According to r²SCAN+rVV10, a short-circuited Ru(0001)/Hf0.5Zr0.5O2(111)/Ru(0001) capacitor with a polar Pca2_1 film (6 cation planes thick, ordered alloy, hcp Ru strained to fit the film, abrupt single-domain model, polarization counted from cubic fluorite, at the interface that the polarization points toward) (remark: not checked against measurements) has an areal density of contacts between oxygen in the film and ruthenium in the electrode of 6.6 per nm², a min. contact length (film O to electrode Ru) of 2.04 Å, an average O(film)–Ru(electrode) contact distance of 2.09 Å, an areal density of contacts between zirconium in the film and ruthenium in the electrode of 17.7 per nm², a min. contact length (film Zr to electrode Ru) of 2.95 Å and an average Zr(film)–Ru(electrode) contact distance of 3.40 Å.

At the r²SCAN+rVV10 level, tetragonal-phase (P4mm) PbTiO3(001) with RuO2-terminated SrRuO3(001) top and bottom contacts shorted together (13 cation planes thick, ending in PbO, cubic perovskite SrRuO3 strained to fit the film, abrupt single-domain model, at the interface that the polarization points toward) (remark: not checked against measurements) shows an areal density of contacts between oxygen in the film and ruthenium in the electrode of 6.6 per nm², a min. contact length (film O to electrode Ru) of 2.09 Å, an average O(film)–Ru(electrode) contact distance of 2.09 Å, an areal density of contacts between lead in the film and ruthenium in the electrode of 26.6 per nm², a min. contact length (film Pb to electrode Ru) of 3.29 Å and an average Pb(film)–Ru(electrode) contact distance of 3.29 Å.

At the r²SCAN+rVV10 level, a shorted capacitor of tetragonal (P4mm) BaTiO3 (001) between RuO2-ended SrRuO3(001) electrodes (17 cation planes thick, ending in BaO, cubic perovskite SrRuO3 strained to fit the film, abrupt single-domain model, at the interface that the polarization points toward) (remark: not checked against measurements) shows an areal density of contacts between oxygen in the film and ruthenium in the electrode of 6.4 per nm², a min. contact length (film O to electrode Ru) of 2.05 Å, an average O(film)–Ru(electrode) contact distance of 2.05 Å, an areal density of contacts between barium in the film and oxygen in the electrode of 25.4 per nm², a min. contact length (film Ba to electrode O) of 2.81 Å and an average Ba(film)–O(electrode) contact distance of 2.81 Å.

At the r²SCAN+rVV10 level, the RuO2/o-HfO2/RuO2 stack in short circuit ((001)-oriented Pca2_1 film, O-terminated (100) electrodes) (8 cation planes thick, rutile RuO2 strained to fit the film, abrupt single-domain model, polarization counted from cubic fluorite, at the interface that the polarization points away from) (remark: not checked against measurements; an electrode reconstructed; the film reconstructed here) shows an areal density of contacts between oxygen in the film and ruthenium in the electrode of 7.6 per nm², a min. contact length (film O to electrode Ru) of 1.82 Å, an average O(film)–Ru(electrode) contact distance of 1.92 Å, an areal density of contacts between hafnium in the film and oxygen in the electrode of 11.5 per nm², a min. contact length (film Hf to electrode O) of 2.10 Å and an average Hf(film)–O(electrode) contact distance of 2.33 Å.